cubic AsAuBaCa [F-43m, No. 216]; mTASK; calculated electronic band gap: 1.3 eV